First-principles data

HISS predicts that the nitrogen-on-oxygen substitutional defect in InGaZnO4 (amorphous, low density, 5.53 g/cm³) (remark: a learned potential made the glass; not checked against measurements, and a related check on crystals missed; the sites that gave a value needn't be typical) has a standard deviation over sites of the reaction energy for filling the O vacancy from ½N2 (charge 0 when empty, -1 when filled, Fermi level at the CBM) of 0.75 eV and a standard deviation over sites of the reaction energy for filling the O vacancy from ½N2 (charge +2 when empty, -1 when filled, Fermi level at the CBM) of 0.92 eV.